According to r²SCAN, Sc3 Se2 Si1 [C2/c] has a unit-cell edge length a of 6.745 Å, a b lattice parameter of 11.59 Å, a c-axis length of 6.685 Å, a crystallographic density D$_x$ of 4.334 g/cm³, an average nearest-neighbor distance of 2.693 Å and a conventional unit cell angle β of 109.7 deg.

At the r²SCAN level, Cs2 Li2 Se4 Zr1 [C222] shows a unit-cell edge length a of 6.382 Å, a b lattice parameter of 14.33 Å and a c-axis length of 6.369 Å.

According to GGA-PBEsol, Mn4 Si1 V3 [R-3m] has a unit-cell edge length a of 3.981 Å and a c-axis length of 19.61 Å.

At the r²SCAN level, Ga on the Si site (site 6 of 8) in Ge1 Si11 [Fmm2] (site fraction 1/33) shows a unit-cell edge length a of 3.877 Å, a b lattice parameter of 9.417 Å, a c-axis length of 28.30 Å, an average distance from the impurity site to the 4 nearest atoms of 2.402 Å and a relative change in mean atomic volume of 0.212 %.

At the rVV10 level, Fe on the Mo site in Mo1 Nb2 Re1 Se8 [Pmm2] (site fraction 1/4) shows a unit-cell edge length a of 3.448 Å, a b lattice parameter of 12.61 Å, a c-axis length of 5.972 Å, an average distance from the impurity site to the 6 nearest atoms of 2.484 Å and a relative change in mean atomic volume of -0.079 %.

At the r2SCAN+D3(BJ) level, PbZnS2 [P3m1] shows a unit-cell edge length a of 3.862 Å and a c-axis length of 15.21 Å.

At the r²SCAN level, Hf4ZnGa [P4/mcc] shows a unit-cell edge length a of 6.728 Å, a c-axis length of 5.160 Å, a crystallographic density D$_x$ of 12.07 g/cm³, an average nearest-neighbor distance of 2.764 Å and a minimum atomic pair distance r$_{min}$ of 2.580 Å.

According to r²SCAN, Al on the B site (site 3 of 4) in B4 Co2 Fe1 Ni1 [Pm] (site fraction 1/16) has a unit-cell edge length a of 3.938 Å, a b lattice parameter of 3.121 Å, a c-axis length of 5.146 Å, an average distance from the impurity site to the 9 nearest atoms of 2.206 Å and a relative change in mean atomic volume of 3.585 %.